Rh2Pt9Au in P4/mmm, No. 123, Ag_Rh, sublattice concentration 1/4 / DFT-PBEsol / DOS near E_F (about ±0.4 eV) 1.394 states/eV per atom
WTiMo2Se8 in Cm, No. 8, N_Se (site 4 of 8), sublattice concentration 1/16 / r2SCAN+D3(BJ)-ATM (remark: doubtful: the cells may differ in a second way, such as a distortion that only some of them made, so their differences needn't come from the stated change) / DOS near E_F (about ±0.4 eV) 0.269 states/eV per atom
BeZn3Se4 in R3m, (11-20) surface, 5.8 Å film / HISS (remark: doubtful: it includes the strain energy of another functional's geometry) / surface formation energy 0.43 J m⁻²
SrLaPSe in R3m, No. 160, neutral La_Sr, 28-atom cell, μ_i = μ_i(pure element) / DFT-PBEsol (remark: doubtful) / E_form -0.60 eV